Simulation summary

## Ga4AlP5 in I-4, (100) surface, 13.1 Å film
GGA-PBE results
mean nearest-neighbor separation: 2.383 angstrom
distance between the top and bottom atomic planes of the slab: 13.31 angstrom
minimum interatomic distance: 2.285 angstrom

## VTiCN (11-20) surface in R3m, 5.9 Å thick layer
GGA-PBEsol results
mean nearest-neighbor separation: 1.954 angstrom
distance between the top and bottom atomic planes of the slab: 4.506 angstrom
minimum interatomic distance: 1.879 angstrom

## ReTe2 (rhenium ditelluride) in Pa-3, (001) surface plane, 6.5 Å thick layer
GGA-PBE results
mean nearest-neighbor separation: 2.702 angstrom
distance between the top and bottom atomic planes of the slab: 3.542 angstrom
minimum interatomic distance: 2.702 angstrom

## Os in P63/mmc, (11-20) surface, 12.4 Å film
GGA-PBE results
mean nearest-neighbor separation: 2.638 angstrom
distance between the top and bottom atomic planes of the slab: 10.80 angstrom
minimum interatomic distance: 2.590 angstrom

## ScInAlN3 (11-20) surface in P3m1, 9.4 Å thick layer
GGA-PBEsol results
mean nearest-neighbor separation: 2.052 angstrom
distance between the top and bottom atomic planes of the slab: 8.059 angstrom
minimum interatomic distance: 1.889 angstrom

## fcc lithium metal (001) surface, 19.4 Å thick layer
GGA-PBEsol results
mean nearest-neighbor separation: 3.048 angstrom
distance between the top and bottom atomic planes of the slab: 17.24 angstrom
minimum interatomic distance: 3.039 angstrom

## InGaSe2 in Cm, sheet, 2 layers
PBE+D3(BJ) results
mean nearest-neighbor separation: 2.535 angstrom
z_max − z_min of the atomic positions: 13.50 angstrom
average spacing between adjacent layers: 8.192 angstrom

## RuIrO4 (010) surface in Cmmm, 9.5 Å thick layer
r²SCAN results
mean nearest-neighbor separation: 1.944 angstrom
distance between the top and bottom atomic planes of the slab: 8.783 angstrom
minimum interatomic distance: 1.878 angstrom

## ScInN2 (110) surface in P4/mmm, 9.1 Å thick layer
r²SCAN results
mean nearest-neighbor separation: 2.232 angstrom
distance between the top and bottom atomic planes of the slab: 6.963 angstrom
minimum interatomic distance: 2.166 angstrom

## PtNi2Al3 in Cmmm, (010) surface, 12.3 Å film
GGA-PBEsol results
mean nearest-neighbor separation: 2.493 angstrom
distance between the top and bottom atomic planes of the slab: 10.60 angstrom
minimum interatomic distance: 2.427 angstrom

## CsKSnCl6 (110) surface in F-43m, 11.2 Å thick layer
GGA-PBE results
mean nearest-neighbor separation: 2.700 angstrom
distance between the top and bottom atomic planes of the slab: 10.75 angstrom
minimum interatomic distance: 2.448 angstrom

## VSeTe in P-3m1, nanosheet, 1-layer slab
PBE+D3(BJ) results
mean nearest-neighbor separation: 2.558 angstrom
z_max − z_min of the atomic positions: 3.355 angstrom
cell length a: 3.420 angstrom